First-principles data

compound & space group & system & functional & computed min. direct gap [eV] \\
\hline
lithium scandium tetrafluoride & R$\bar{3}$m, no. 166 & external pressure of 5 GPa & PBE & 5.986 \\